{"formula": "Al3P2Sb", "sg": "Imm2", "case": "in the Al3P2As lattice", "xc": "LDA", "calculated smallest direct gap [eV]": 0.387}
{"formula": "wurtzite BP", "sg": "P63mc", "xc": "GFN1-xTB (tight binding)", "energy relative to the zinc blende structure [meV/atom]": 18.68}
{"formula": "Li8ICl7", "sg": "Fm-3m", "xc": "SevenNet-0 (machine-learned potential)", "formation energy [eV per atom]": -1.77}
{"formula": "sodium thallium selenide (NaTlSe2)", "sg": "R-3m", "xc": "MACE-MPA-0+D3(BJ) (machine-learned potential)", "elastic constant C44 [GPa]": 21.12, "Poisson's ratio (Hill average)": 0.317, "longitudinal speed of sound in a polycrystal [km/s]": 3.066, "transverse speed of sound in a polycrystal [km/s]": 1.587, "elastic Debye temperature [K]": 181.8}